compound & space group & system & functional & remark & result \\
\hline
2×1-reconstructed Si(100) slab with both atoms of every dimer singly F-terminated & - & Ta atom (bonded to 5 N, and to F of the surface) of intact adsorbed Ta(NMe2)5, surface concentration Γ = 0.85 nm⁻² & HSE06 ΔSCF on r²SCAN+rVV10 geometries & its lab check passed, but had no case like this; its calibration, in a metal, may not carry over; at best metastable, as a reacted form is lower; less sure for a transition metal in a compound & Ta 4f7/2 core-level binding energy (CLBE, from the surface's pre-adsorption vacuum level, aligned to one measured peak) 30.81 eV \\
adsorbate-free Al (111) facet & - & N atom (bonded to 2 C and Ti; one of 2 alike) of intact adsorbed Ti(NMe2)4, surface concentration Γ = 0.91 nm⁻² & PBEsol ΔSCF on r²SCAN+rVV10 geometries & its lab check passed, but had no case like this; partly dissociated, with a bond stretched by over 18%; the hole is probably overscreened in this small cell & N 1s core-level binding energy relative to E$_F$ (calibrated against one experimental peak) 398.53 eV \\
amorphous Ga-Zn-O with Ga:Zn = 2:1 & - & Ga atom (bonded to 4 O at 1.83 to 1.86 Å), pristine, quenched model 5 & r2SCAN meta-GGA & such values missed their lab check; a learned potential made the glass & ⁷¹Ga C_Q -7.6 MHz; EFG asymmetry parameter η 0.50 \\
the reaction HCOOH* → HCO* + OH* on Ru(10-15) precovered with 5.9 C2H5 per nm² & - & 1.35 nm² cell & harmonic transition-state theory on rev-vdW-DF2 & this method missed its lab check on clean surfaces' barriers; the layer has a lower arrangement that the search missed; the barrier may be too high, as the path starts above the reactants' lowest state; the layer rearranges into a higher form than its reference, and a lower one may exist; the search may have missed a lower arrangement of the layer; any barrier to entering the layer is left out & log₁₀ of the reaction probability per gas-surface collision at 300 °C, without blocking by the layer -7.0 \\
Re & P6$_3$/mmc & diffusion of interstitial O, H$_2$O/H$_2$ atmosphere with 1 bar of each gas, along the fastest direction [001], extrapolated from the dilute regime assuming no compound forms & RPBE + harmonic transition-state theory on rescaled r²SCAN geometries and vibrations & the same calculation in r2SCAN missed its lab check on diffusivities; reaching this path from the most stable site may cost more & log₁₀ of the permeability Φ (atoms m⁻¹ s⁻¹) at 100 °C -31.9; log₁₀ of the permeability Φ (atoms m⁻¹ s⁻¹) at 400 °C -8.7; log₁₀ of the permeability Φ (atoms m⁻¹ s⁻¹) at 800 °C 2.2 \\
vacancy-compensated Sc-doped Hf$_{0.75}$Zr$_{0.25}$O$_2$ in the antipolar Pbca structure, 12.5% Sc on cation sites, 3.12% V_O on O sites & - & unstressed, disorder represented by a single Hf$_{21}$Zr$_7$Sc$_4$O$_{62}$ quasirandom cell & r²SCAN+rVV10 & - & mean atomic charge of Sc from Bader analysis 2.12 e; mean atomic charge of Hf from Bader analysis 2.72 e; mean atomic charge of Zr from Bader analysis 2.68 e; mean atomic charge of O from Bader analysis -1.36 e \\
amorphous In-Zn oxide (In:Zn = 2:1) & - & O atom (neighbours Zn at 2.05 Å (which has 5 O), In at 2.13 Å (6 O), In at 2.15 Å (6 O), In at 2.17 Å (6 O)), defect-free, quenched sample 3, 1 eV broadening, energy scale calibrated to ZnO's measured peak & r²SCAN with a full core hole & such values missed their lab check; a learned potential made the glass & photon energy at which the O K-edge absorption cross section first reaches 0.25 Mb 531.68 eV; O K-edge absorption centroid position in the 528–548 eV window 538.36 eV; energy of the 1st of 2 peaks in the oxygen K-edge X-ray absorption spectrum 533.1 eV; energy position of oxygen K-edge XANES peak 2 of 2 540.0 eV \\
amorphous In-Ga-O with In:Ga = 1:1 & - & O atom (bonded to 1 In and 2 Ga; 2.67 Å from the defect) at interstitial H (charge -1; as H on metal; nearest metals In at 1.8 Å, Ga at 2.9 Å, Ga at 3.0 Å, Ga at 3.2 Å and Ga at 3.3 Å) & r2SCAN meta-GGA & not checked against measurements; a learned potential made the glass; usually not the lowest form at this charge; without the cell's charged background, about 0.2 eV higher per unit of positive charge; with the core hole its sign may differ & O 1s XPS binding energy shift (initial-state approximation) referenced to the mean of all O sites in the defect-free film 0.39 eV; initial-state ΔBE(O 1s) vs. the same atom without the defect -0.16 eV \\
the reaction Ta((CH3)3CN)(N(CH3)2)2* → Ta((CH3)3CN)(N(CH3)2)* + N(CH3)2* on N-terminated ε-TaN(10-11) & - & - & RPBE//rev-vdW-DF2 & - & reaction barrier measured from the adsorbed reactant 0.65 eV \\
zinc-blende SiGe & - & B$_\text{Ge}$–P$_\text{Si}$, an ordered alloy, charge 0, C3v symmetry, local vibrational mode: the 4th highest of 5, 2-fold degenerate, in a phonon gap & r2SCAN meta-GGA & its lab check passed, but had no case like this & harmonic wavenumber ν̃ 284 cm^-1; harmonic local-mode frequency with boron-10 substituted for the defect's boron-11 atom 285 cm^-1 \\
amorphous 5:1:6 indium-gallium-zinc oxide & - & Zn atom (with a share of the trapped electrons; neighbours O at 2.08, 2.11 and 2.17 Å; nearest metal Zn at 2.60 Å; 1.56 Å from the defect) at an O vacancy (charge 0; the missing O was bonded to 4 Zn; nearest metals Zn at 1.6 Å, Zn at 1.6 Å, Zn at 1.7 Å, Zn at 2.1 Å and Ga at 3.5 Å) & r²SCAN ΔSCF & not checked against measurements; a learned potential made the glass & zinc 2p core-level binding energy minus its mean value in the film without defects 0.53 eV \\
the reaction Al(CH3)3I* + Cu* → Al(CH3)2I* + Cu(CH3)* on Cu(111) & - & - & optB88-vdW//rev-vdW-DF2 & the same calculation in rev-vdW-DF2 missed its lab check; an adsorbate has partly split; the path may rise further; only an estimate, as no saddle converged & activation energy relative to the separately adsorbed reactants 0.47 eV \\
Gd in place of Hf at the 180° domain wall on (110) in polar orthorhombic (Pca21) HfO2 & - & with the tetragonal pattern reversed and the polar layers in register, charge -1, defect at (0, 0, 0) of the non-polar parent's cell, one defect per 73 Å² of wall, wall moving with oxygen crossing the cation plane & PBEsol on r²SCAN+rVV10 geometries & not checked against measurements; depends on the cell's width; uncorrected for its images' field, which can attract the wall & overall energy barrier for the domain wall to pass the defect, easier direction 0.342 eV; largest overall uphill energy for the domain wall to get past the defect, harder of the two directions 0.393 eV \\
amorphous 3:2:1 indium-gallium-zinc oxide & - & O atom (bonded to 2 In and 1 Ga; 2.39 Å from the defect) at interstitial H (charge -1; as H on metal; nearest metals In at 1.8 Å, Ga at 1.9 Å, Ga at 2.3 Å, In at 2.6 Å and Ga at 3.7 Å) & r2SCAN meta-GGA & not checked against measurements; a learned potential made the glass; usually not the lowest form at this charge; includes a lasting rearrangement of the glass; without the cell's charged background, about 0.2 eV higher per unit of positive charge; with the core hole its sign may differ & O 1s XPS binding energy shift (initial-state approximation) referenced to the mean of all O sites in the defect-free film -0.21 eV; initial-state ΔBE(O 1s) vs. the same atom without the defect 0.06 eV \\
amorphous Na$_2$Si$_2$O$_5$ with one added Co atom & - & q = 0, average of the lowest-energy sites of the cells & HSE06 on r²SCAN geometries & not checked against measurements; a learned potential made the glass & insertion energy relative to an isolated Co atom -0.92 eV \\
monoclinic HfO$_2$ & P2$_1$/c & Sn$_\text{Hf}$–W$_\text{Hf}$, lowest formation energy configuration for each q & DD-r²SCAN & not checked against measurements & relaxation volume of the defect with charge +1, electron chemical potential at the VBM -4.4 Å3; V$_{rel}$ (q = +1, E$_F$ = CBM) -3.1 Å3 \\